According to GGA-PBE, TiHfN in Cmmm (-2% biaxial strain in the (010) plane) has a density of states within about 0.2 eV of the Fermi level of 0.469 states/eV per atom, an energy relative to the unstrained cell of 15.49 meV/atom and a mean in-plane stress, positive in tension of -8.968 GPa.
According to PBE+rVV10L, MnTe in P6₃/mmc (+1.5% biaxial strain in the (11-20) plane) (remark: doubtful) has a density of states within about 0.2 eV of the Fermi level of 0.309 states/eV per atom.
At the optB88-vdW level, C15 Zn₂Zr in Fd3̄m shows a density of states within about 0.2 eV of the Fermi level of 1.280 states/eV per atom.
According to PBE+D3, Mg2AuCu3 in R-3m (-0.75% biaxial strain in the (0001) plane) has a density of states within about 0.2 eV of the Fermi level of 0.424 states/eV per atom.
At the AM05 level, AlGaNSb in R3m shows a density of states within about 0.2 eV of the Fermi level of 0.336 states/eV per atom.
At the GGA-PBEsol level, BaGa5 in P6/mmm shows a density of states within about 0.2 eV of the Fermi level of 0.469 states/eV per atom.
At the r²SCAN level, Pt4Ge3Si3 in P-6m2 (+2% uniaxial strain along [11-20]) shows a density of states within about 0.2 eV of the Fermi level of 0.313 states/eV per atom, an energy relative to the unstrained cell of 1.631 meV/atom and a uniaxial stress, positive in tension of 1.791 GPa.
At the GGA-PBEsol level, HfN in P6₃/mmc shows a density of states within about 0.2 eV of the Fermi level of 0.253 states/eV per atom.
At the r²SCAN level, GaCu₂Ag in P4/mmm (+3% biaxial strain in the (001) plane) shows a density of states within about 0.2 eV of the Fermi level of 0.266 states/eV per atom, a mean Fermi velocity of 10.96 10⁵ m/s and a mean in-plane stress, positive in tension of 1.430 GPa.
At the DFT-LDA level, Pr₂O₃ in P3̄m1 shows a density of states within about 0.2 eV of the Fermi level of 3.266 states/eV per atom, a spin polarisation near the Fermi level of 100 % and a largest spin moment on one atom of 1.899 μB.
According to GGA-PBEsol, RuNi in P4/mmm has a density of states within about 0.2 eV of the Fermi level of 1.425 states/eV per atom and a mean Fermi velocity of 3.585 10⁵ m/s.
At the PBE+SOC level, HfNi2Si2 in I4/mmm (+1.6% biaxial strain in the (001) plane) shows a density of states within about 0.2 eV of the Fermi level of 0.506 states/eV per atom.
According to GGA-PBEsol, NiMo₂ in Fm3̄m has a density of states within about 0.2 eV of the Fermi level of 1.337 states/eV per atom.
At the AM05+U level, Cs2Cu2Cl3I3 in Cm shows a density of states within about 0.2 eV of the Fermi level of 0.364 states/eV per atom, a spin polarisation near the Fermi level of -48.66 % and a largest spin moment on one atom of 0.391 μB.
At the r²SCAN level, Sn₂Co in I4/mcm shows a density of states within about 0.2 eV of the Fermi level of 0.446 states/eV per atom.
According to GGA-PBEsol, AlTi₂C in P6₃/mmc (on the lattice of V2AlC) has a density of states within about 0.2 eV of the Fermi level of 0.359 states/eV per atom.